First-principles data

| Compound | Case | Functional | Remark | H binding energy, EF at the center of the Ge band gap, reference interstitial H 1.4 Å into amorphous HfO2, positive when bound [eV] | H passivation (binding) energy vs. interstitial H at 1.4 Å depth in amorphous HfO2, EC − EF = 0 in Ge, positive if bound [eV] |
|---|---|---|---|---|---|
| oxygen vacancy with added hydrogen near the interface between HfO2 and (001) germanium | depth 0.4 Å into a-HfO2 above interface 1, the upper Ge(001) face | r2SCAN | one site in one model; the passivant doesn't stay bonded at the defect; includes a wider rearrangement of the stack; not checked against measurements | 0.09 | 0.09 |